Computed values

Within ωB97M-V/SMD//B3LYP-D4, the third intermediate in the aqueous cleavage of the Si-N bond of SiF3-N(SiH3)2 (a cluster model of silicon nitride) by water (helped by F⁻) (3 further explicit waters, etchant at 1 mol/L, associative path; at this point: adduct) is found to have a Wiberg bond index of the Si–N bond to the leaving group of 0.57, an IAO atomic charge at the Si centre of 1.91 e, a leaving N atom charge (IAO) of -1.33 e and a Si–O Wiberg index for the newly created bond of 0.55. the fourth intermediate in the aqueous cleavage of the Si-N bond of Si(NHSiH3)2F-NHSiH3 (a cluster model of silicon nitride) by HF with H3PO4 (3 further explicit waters, etchant at 1 mol/L, its parts already together, associative path; at this point: adduct) was studied in ωB97M-V/SMD//B3LYP-D4, where its Wiberg bond index of the Si–N bond to the leaving group equals 0.49, its IAO atomic charge at the Si centre equals 1.83 e, its leaving N atom charge (IAO) equals -0.93 e and its Si–O Wiberg index for the newly created bond equals 0.60.